Simulation summary

Within r²SCAN, CuCoF8 (C2/c) is found to have a maximum local magnetic moment of 1.18 μB, a net magnetization of 0.20 T and an E(lowest non-FM order) − E(FM) of 2 meV per magnetic atom. Within r2SCAN+U, FeZrF6 (P-1) is found to have a maximum local magnetic moment of 3.48 μB, a net magnetization of 0.00 T and an E(lowest non-FM order) − E(FM) of -1 meV per magnetic atom. Ni2Ga2O5 (C2) was studied in r2SCAN+U (remark: the magnetic order is undecided), where its maximum local magnetic moment equals 1.69 μB, its net magnetization equals 0.07 T and its E(lowest non-FM order) − E(FM) equals -57 meV per magnetic atom. Within r2SCAN+U, SrAcFeTaO6 (P21) is found to have a maximum local magnetic moment of 3.43 μB, a net magnetization of 0.00 T and an E(lowest non-FM order) − E(FM) of -5 meV per magnetic atom. UPt3 (Pm-3m) was studied in r²SCAN, where its maximum local magnetic moment equals 2.00 μB, its net magnetization equals 0.35 T, its abs(P(E_F)) equals 93 % and its E(lowest non-FM order) − E(FM) equals 17 meV per magnetic atom. As measured, UPt3 (phase not stated) has an ordered moment of 0.02 μB (for U, low temperature ordered moment). Ba3Mn4Zn4As4Te5 (P-4m2) was studied in r2SCAN+rVV10, where its maximum local magnetic moment equals 3.95 μB, its net magnetization equals 0.00 T and its E(lowest non-FM order) − E(FM) equals -434 meV per magnetic atom. Within r²SCAN, Mn3RhH (P63/mmc) is found to have a maximum local magnetic moment of 3.32 μB, a net magnetization of 0.00 T, an abs(P(E_F)) of 0.00 % and an E(lowest non-FM order) − E(FM) of -265 meV per magnetic atom. Within r2SCAN+U, IrMoO6 (R-3) is found to have a maximum local magnetic moment of 0.57 μB, a net magnetization of 0.00 T, an abs(P(E_F)) of 0.00 % and an E(lowest non-FM order) − E(FM) of -59 meV per magnetic atom.